Simulation summary

With r²SCAN, we obtain for a Cd₅ZnS₂Se₄(10-10) slab (P31m) (6.3-Å-thick slab) a surface energy of 0.41 J/m2.
Calculations on the (11-20) surface of Y2RhZn6 (P-3m1) (5.6 Å film) with r²SCAN yield a surface energy of 1.31 J/m2.
With HSE, we obtain for a ScZr₅Ru₄(1 1 0) slab (P4/mmm) (9.2-Å-thick slab) (remark: doubtful: it includes the strain energy of another functional's geometry) a surface energy of 1.94 J/m2.
With r²SCAN+SOC, we obtain for a SnTe₃(1 0 0) slab (P4/nmm) (11.0-Å-thick slab) (remark: doubtful: it includes the strain energy of another functional's geometry) a surface energy of 0.25 J/m2.
With SevenNet-0 (machine-learned potential), we obtain for a VMo₄(0001) slab (R-3m) (17.9-Å-thick slab) a surface energy of 3.23 J/m2.
With r²SCAN+SOC, we obtain for a CuNiO₂(1 0 0) slab (C2/m) (12.1-Å-thick slab) (remark: doubtful) a surface energy of 1.32 J/m2.
With r²SCAN, we obtain for a Ge₄C(11-20) slab (R-3m) (5.6-Å-thick slab) a surface energy of 0.70 J/m2.
Calculations on the (100) surface of MgSeO4 (I-4) (5.4 Å film) with LDA yield a surface energy of 0.43 J/m2.
Calculations on a TlGaSe₂(1 0 0) slab (I4/mcm) (15.9-Å-thick slab) with WC (remark: doubtful: it includes the strain energy of another functional's geometry) yield a surface energy of 0.24 J/m2.
Calculations on the (001) surface of IrAsTe (P21/c) (9.3 Å film) with LDA (remark: doubtful: it includes the strain energy of another functional's geometry) yield a surface energy of 1.12 J/m2.
Calculations on an Ag₃Al(0 0 1) slab (C2/c) (11.7-Å-thick slab) with HSEsol (remark: doubtful: it includes the strain energy of another functional's geometry) yield a surface energy of 1.00 J/m2.
With GGA-PBEsol, we obtain for a Ca₂Rh₆B(1 1 1) slab (Fm-3m) (4.7-Å-thick slab) a surface energy of 1.64 J/m2.